DFT results

Compound  Space group  System  Theory  Remark  Result
amorphous In-Ga-Zn oxide (In:Ga:Zn = 5:1:6)  -  O atom (neighbours In at 2.06 Å (which has 6 O), In at 2.08 Å (5 O), In at 2.14 Å (6 O); 3.62 Å from the defect) at an O vacancy (charge 0; the missing O was bonded to 4 Zn; nearest metals Zn at 1.5 Å, Zn at 1.6 Å, Zn at 1.7 Å, Zn at 2.9 Å and Zn at 3.2 Å), 1 eV broadening, energy scale calibrated to ZnO's measured peak  r²SCAN with half a core hole  not checked against measurements; a learned potential made the glass  peak cross-section of the O K-edge absorption (1st of 2 peaks) 1.25 Mb; peak cross-section of the O K-edge absorption (2nd of 2 peaks) 0.90 Mb
La at an Ta site in a-Ir<sub>45</sub>Ta<sub>55</sub>  -  mean over sites  r²SCAN  not checked against measurements; a learned potential made the glass; only 2 sites gave a value  substitution energy (against bulk La and bulk Ta) 3.09 eV
amorphous Ga2O3  -  Ga atom (bonded to 4 O at 1.87 to 1.93 Å), defect-free, quenched sample 6  r²SCAN  such values missed their lab check; a learned potential made the glass  quadrupole coupling C_Q of ⁷¹Ga -21.7 MHz; field-gradient asymmetry η 0.60
zinc-blende InP  F-43m  Mg on In's site next to Si on In's site, charge 0, Cs symmetry  PBEsol at r²SCAN's lattice  further local modes may be missing  mean distance from Si to 4 P neighbours (for the defect's Si, 64-site cell, one k-point) 2.318 Å; mean distance from Mg to 4 P neighbours (for the defect's Mg, 64-site cell, one k-point) 2.545 Å
bare (111) slab of bixbyite-phase Y<sub>2</sub>O<sub>3</sub>  -  C atom (in C3H9Si; bonded to 3 H and Si, and to Y of the surface) of reacted SiMe3Cl (split into C3H9Si (on O and Y) and Cl (on Y)), coverage 0.52 per nm²  PBEsol ΔSCF on r²SCAN+rVV10 geometries  not checked against measurements; other products may be lower  core-level C 1s binding-energy shift (relative to C bonded to 3 H and Si in gaseous SiMe3Cl) -0.59 eV
Hf<sub>0.5</sub>Zr<sub>0.5</sub>O<sub>2</sub> on SiO<sub>2</sub>/Si(001)  -  O atom (bonded to 2 Si at 1.67 Å with an angle of 164°; 2.7 Å from the defect's centre; 2.8 Å into the amorphous SiO2 from the Si/SiO2 interface at the channel's lower face) at interstitial H (charge +1; 2.8 Å into the amorphous SiO2 from the SiO2/Hf0.5Zr0.5O2 interface nearest the channel's lower face) in a stack  PBEsol ΔSCF on HSE06 geometries  atoms' shifts narrowly missed their lab check; one small model of the interface  core-level O 1s binding-energy shift (relative to the mean line inside the amorphous SiO2 on the channel's upper face without the defect) 0.77 eV; initial-state part of the O 1s shift (relative to the mean line inside the amorphous SiO2 on the channel's upper face without the defect) 1.08 eV; final-state (screening) part of the O 1s shift (relative to the mean line inside the amorphous SiO2 on the channel's upper face without the defect) -0.31 eV
corundum (Al<sub>2</sub>O<sub>3</sub>)  -  substitutional Co on the Al site, charge -2, spin 1, about C3 symmetry, nucleus: Al with 6 O at 1.80 to 2.08 Å, 2.72 Å from the atom with the most spin, mean of 3 alike  r²SCAN on HSE06 geometries  -  quadrupole coupling eQVzz/h of ²⁷Al -2.91 MHz; net spin on the atom (in its Voronoi cell) -0.002 electrons
a free-standing (100) film of 6 cation layers cut from polar orthorhombic (Pca21) ZrO2  -  polar axis c, 1×2 cell, bare, doped with 2 Lu for Zr and 1 O vacancy per 51 Å² cell, dopants in the second cation layer  r²SCAN+rVV10  not checked against measurements; the doped film is only metastable  solution energy (taking up bixbyite Lu2O3 and giving off monoclinic ZrO2) 0.481 eV per Lu; change on doping in the vacuum-level step (face near the dopants minus far face) -0.34 eV
substitutional H at a site 4.6 Å below the Ru(10-10) surface  -  H sits at the side of the vacancy, whose formation is included  rev-vdW-DF2  -  height of H above the clean surface's top atoms -4.59 Å; displacement of H from the lattice site 1.14 Å; distance from H to the nearest Ru 1.85 Å; Bader charge of H -0.14 e; largest displacement of a host atom 0.06 Å
Nb on Ti's site in amorphous Ti47N33O20  -  mean over sites  r²SCAN  not checked against measurements; a learned potential made the glass; sites were chosen for an easy hop of the host's atom  binding energy to a neighbouring Ti vacancy (positive if they attract) 0.00 eV; barrier to hop into a neighbouring Ti vacancy 1.20 eV; activation energy of the vacancy hop relative to Ti's own (barrier difference less binding) 0.28 eV
wet-etch step in which water, helped by H<sub>2</sub>SO<sub>4</sub>, breaks the Si-O bond of Si(OH)<sub>3</sub>-OH in aqueous solution  -  3 further explicit waters, etchant at 1 mol/L, its parts already together, an alternative to the lowest path found, associative path  ωB97M-V/SMD//B3LYP-D4  this method missed its lab check  Gibbs energy barrier at 25 °C (largest rise from the reactants or any minimum reached first) 63.0 kJ/mol
Ti  P6<sub>3</sub>/mmc  unsupported 2.32-nm-thick nanosheet with (0001) faces, made, 10 atomic layers, 300 K, current along [11-20]  PBEsol on rescaled r²SCAN geometries  not checked against measurements; functionals differ widely on its moments  ballistic conductance per width 23.5 G₀/nm; ballistic conductance per cross-sectional area 0.794 ×10¹⁵ S/m²; ratio to the bulk's ballistic conductance per area 1.22; ratio to the bulk's conductivity (at the same constant relaxation time) 1.00; share of the ballistic conductance in the majority spin channel 49 %
Sc in place of one Al atom 5.7 Å below the Al-terminated NiAl(100) surface  -  -  RPBE on rescaled rev-vdW-DF2 geometries  the same calculation in rev-vdW-DF2 missed its lab check on pure metals; the clean slab may be magnetic  substitution energy (Sc taken from solid Sc, Al returned to solid Al) 0.60 eV
(110)-oriented rutile TiO<sub>2</sub> with a bare surface  -  etch step SF6(g) → F (on 1 Ti) + SF5 (on 1 O) (SF6 breaking its S-F bond), 1.15 nm² cell  rev-vdW-DF2//r²SCAN+rVV10  not checked against measurements; its electronic state is in doubt; sensitive to the slab's thickness; the saddle may be that of another motion  activation barrier (from the adsorbed state) 1.58 eV; transition-state energy (relative to the separated reactants) 1.27 eV; reverse barrier 2.66 eV; overall barrier (largest rise from any state to a later one) 1.58 eV
(101)-oriented alpha-cristobalite SiO<sub>2</sub> with a silanol number of 4.9 OH/nm2 (all single silanols)  -  reaction O-GaEt2* + H2O2 → O-GaEt(OEt)* + H2O (oxidant's insertion; following O-H* + GaEt3 → O-GaEt2* + C2H6; the grafted Ga is bonded to one O and one OH of the surface), 1.63 nm² cell  r²SCAN+rVV10  -  highest occupied level of the slab (before the step, relative to vacuum) -6.14 eV; lowest unoccupied level of the slab (before the step, relative to vacuum) -1.47 eV; highest occupied level of the slab (after the step, with any gaseous product gone, relative to vacuum) -6.65 eV; lowest unoccupied level of the slab (after the step, with any gaseous product gone, relative to vacuum) -1.37 eV
hydrogen-passivated Ge(100)-2×1 surface with a single H on every dimer atom  -  surface Ge atom (bonded to 3 Ge, and to Zr of the adsorbate; 0.2 Å above the adsorbate-free surface's top heavy atom) beside the adsorbed product of the step Ge-H* + Zr(NMe2)4 → Ge-Zr(NMe2)3* + HNMe2, coverage 0.78 per nm²  r²SCAN on r²SCAN+rVV10 geometries  the product may have lower forms  Bader charge of Ge (ground state) -0.32 e; Bader charge of Ge (with the core hole, counting its charge) -0.56 e
Se-doped SiGe (F-43m, 6.25% of Si sites substituted, 1.5×10²¹ cm⁻³)  -  ordered alloy, periodic array of neutral dopants, at the undoped r2SCAN lattice, site symmetry -43m, no spin-orbit coupling  HSE06 on r²SCAN geometries  not checked against measurements; its carriers are neither clearly free nor bound  theoretical mean energy of the impurity band in the gap (above the valence band edge) 0.91 eV; theoretical bottom of the impurity band in the gap (above the valence band edge) 0.47 eV; theoretical top of the impurity band in the gap (above the valence band edge) 1.22 eV; filling of the impurity band in the gap 100 %; share on Se of the impurity band in the gap 11 %; share on Se's neighbors of the impurity band in the gap 39 %
As<sub>2</sub>Se<sub>3</sub> in the amorphous state  -  one CO2 molecule, at one cell's lowest site, centred 2.54 Å from the nearest atom of the undisturbed glass, closest contact O to As 2.93 Å  PBE0-D3(BJ) on r²SCAN+rVV10 geometries  not checked against measurements; a learned potential made the glass  solution energy (from the free gas, negative if bound) -0.21 eV
pristine W(110)  -  O atom (bonded to N, and to W of the surface) of intact adsorbed N2O, coverage 0.88 per nm²  RPBE ΔSCF on r²SCAN+rVV10 geometries  not checked against measurements; at best metastable, as a reacted form is lower  core-level O 1s binding-energy shift (relative to O bonded to N in gaseous N2O, after adding the adsorbate-free surface's work function) -6.25 eV
SiH<sub>2</sub>Cl/NiSi(111) adsorption system (Ni/Si-terminated, 2.6 PF<sub>3</sub>/nm² preadsorbed)  -  1.16 nm² cell  optB88-vdW//rev-vdW-DF2  the same calculation in rev-vdW-DF2 missed its lab check on clean surfaces  formation energy (against SiH4(g), HCl(g) and H2(g)) -1.84 eV; change in adsorption energy from the clean surface (positive if weaker) -0.02 eV
monoclinic (P21/c) ZrO2 with S on 3.12% of the anion sites  -  stress-free, Zr32O62S2 cell  HSE06 on r²SCAN+rVV10 geometries  not checked against measurements  highest filled level relative to the polar Pca21 phase's (aligned at the anions) -0.01 eV; lowest empty level relative to the polar Pca21 phase's (aligned at the anions) -0.02 eV
bare monoclinic HfO<sub>2</sub> (-111) slab  -  band of the antisymmetric Hf-O stretch of O bonded to three Hf and Mo (mixed with the Hf-F stretch of F bonded to Hf and Mo; one mode per cell) at the reacting site after the step MoF6 → MoF5* + F*, 1.3 nm² cell  r²SCAN+rVV10  not checked against measurements; other bonds also changed, which the equation doesn't show; the product may have lower forms; less sure, as it couples to atoms that were held  infrared intensity (per cell, field normal to the surface) 3.6 km/mol
planar-constrained layered-hexagonal Al<sub>0.75</sub>Sc<sub>0.25</sub>N with charge-balancing vacancies at 2.08% of cation sites and 2.08% of N sites  -  stress-free, one quasi-random Al35Sc12N47 cell  HSE06 on r²SCAN+rVV10 geometries  not checked against measurements  highest filled level relative to the wurtzite phase's (aligned at the anions) 0.35 eV; lowest empty level relative to the wurtzite phase's (aligned at the anions) 0.41 eV
aqueous cleavage of the Si-O bond of Si(OH)3-OAl(OH)3⁻ (a cluster model of a silicate of Al) by F⁻  -  3 further explicit waters, etchant at 1 mol/L, associative path  ωB97M-V/SMD//B3LYP-D4  this method missed its lab check; continuum solvation is poor at so high a charge; the metal has fewer neighbors than in many solids, so may react far more easily than its film; the metal may hold too few waters; forms with a further bridge, which can be much lower, were left out  Gibbs energy barrier at 25 °C (largest rise from the reactants or any minimum reached first) 89.9 kJ/mol; log10 of the Eyring rate per bond in s⁻¹ (25 °C, 1 mol/L of etchant) -3.0
gallium arsenide GaAs  -  vacancy-C pair (V<sub>Ga</sub>–C<sub>As</sub>), net spin 2 μB at charge -2 and 1 μB at charge -3  HISS  the pair isn't bound at some charges; this method missed its lab check  transition level above valence band (-2/-3) 0.88 eV; transition level below conduction band (-2/-3) 0.84 eV
the aqueous cleavage of the In-As bond of In(OH)2(H2O)-AsH2 (a cluster model of InAs) by HF  -  2 further explicit waters, etchant at 1 mol/L, a path on which the metal first binds the new group  r²SCAN-D4/SMD//B3LYP-D4  this method missed its lab check; includes the metal's uptake of water; the metal may hold too few waters  Gibbs energy of the product complex relative to the separated reactants (25 °C) 14.8 kJ/mol
reaction AlH(EtCp)* → Al(EtCp)* + H* on Al-terminated Ni2Al3(10-11)  -  -  RPBE//rev-vdW-DF2  -  activation barrier from the adsorbed reactant 0.02 eV
CHCHCCCHCHC* → CCHCHCC* + C<sub>2</sub>H<sub>2</sub>* on Ir(100)  -  -  harmonic transition-state theory on r²SCAN+rVV10//rev-vdW-DF2  the same calculation in rev-vdW-DF2 missed its lab check on barriers  log10 of the forward rate constant in s⁻¹ (200 °C) -1.1; log10 of the forward rate constant in s⁻¹ (300 °C) 1.4; log10 of the forward rate constant in s⁻¹ (400 °C) 3.2; log10 of the backward rate constant in s⁻¹ (300 °C, per site at unit coverages) -0.5
Ti2N  P42/mnm  In on Ti's site, rich limits set by the pure elements or spontaneous vacancies, ignoring other compounds  PBEsol on r²SCAN geometries  not checked against measurements  solution energy (Ti-rich, In from bulk In) 3.93 eV; solution energy (N-rich, In from bulk In) 1.72 eV
BF<sub>2</sub>/Rh(100)  -  -  rev-vdW-DF2  -  net Bader charge on the adsorbate -0.09 e; work function change on adsorption (one adsorbate per 1.16 nm²) 0.35 eV; highest harmonic wavenumber of the adsorbate 1171 cm-1
interstitial B diffusion along the (113) twin boundary in C54-type TiSi<sub>2</sub>  -  with a the shortest axis and c the longest  r²SCAN  not checked against measurements  segregation energy from the same defect in bulk TiSi2 (negative if bound) -0.74 eV
amorphous CaMgSi2O6  -  reaction Si-O + HF → Si-F + H-O of one molecule with one Si-O bond, at one 1.6 Å bond picked for a low transition state, with the attacked Si bonded to 4 O, and the leaving O to 1 Si and 2 Ca at angles of 94° and 134° to the bond  r²SCAN+rVV10  barely checked against measurements; a learned potential made the glass; other bonds change too; probably about 0.2 eV too low, to judge by coupled cluster on molecules; the search is unsure in glasses with a metal; the attacked bond doesn't fully break  transition-state energy (relative to the free gas and the empty glass) -0.40 eV